## c-silicon, Sn–N complex (Sn_Si–N_i), charge -1, Cs symmetry, local vibrational mode: the 2nd highest of 3
RPBE at r2SCAN's lattice results
ω_harm (64-site cell, 1 k-point): 726 cm-1